Task: estimate the GFN1-xTB (tight binding) result for C4V3W (No. 164).
Answer: Voigt–Reuss–Hill shear modulus 116.8 GPa, Young's modulus E in the Hill approximation 292.2 GPa, elastic stiffness coefficient c11 368.8 GPa, elastic stiffness coefficient c12 106.1 GPa, elastic stiffness coefficient c13 106.0 GPa and elastic stiffness coefficient c33 381.1 GPa

Q: What does GFN1-xTB (tight binding) give for C5HfSi4 (No. 160)?
A: The Voigt–Reuss–Hill shear modulus is 44.30 GPa, the Young's modulus E in the Hill approximation is 122.3 GPa, the elastic stiffness coefficient c11 is 330.5 GPa, the elastic stiffness coefficient c12 is 106.1 GPa and the elastic stiffness coefficient c13 is 79.83 GPa.

Task: estimate the MACE-MPA-0 (machine-learned potential) result for CoHgZr4 (No. 97).
Answer: Voigt–Reuss–Hill shear modulus 20.05 GPa, Young's modulus E in the Hill approximation 56.80 GPa, elastic stiffness coefficient c11 139.7 GPa, elastic stiffness coefficient c12 117.3 GPa, elastic stiffness coefficient c13 86.56 GPa and elastic stiffness coefficient c33 160.8 GPa

Q: What does PET-OMAD-S (machine-learned potential) give for NbRu4TaTi2 (No. 123)?
A: The Voigt–Reuss–Hill shear modulus is 73.28 GPa, the Young's modulus E in the Hill approximation is 198.6 GPa, the elastic stiffness coefficient c11 is 333.8 GPa, the elastic stiffness coefficient c12 is 159.7 GPa, the elastic stiffness coefficient c13 is 190.7 GPa and the elastic stiffness coefficient c33 is 309.9 GPa.